an antiparallel bilayer of PtSe2 in AbC AcB stacking, at -4% biaxial strain, sites lettered from the bottom, anions in capitals; rev-vdW-DF2 with spin-orbit coupling (remark: not checked against measurements); mean electrostatic potential at the upper layer's atoms minus the lower's 65.0 mV
monolayer α-In₂Se₃ (tetrahedral side up) atop monolayer α-In₂Se₃ (tetrahedral side down) in the AbBcA BaCcB arrangement, +4% in-plane biaxial strain, sites labeled bottom to top, uppercase for anions and lowercase for cations; HSE06 on r²SCAN+rVV10 geometries (remark: not checked against measurements); mean electrostatic potential at the upper layer's atoms minus the lower's 3.8 mV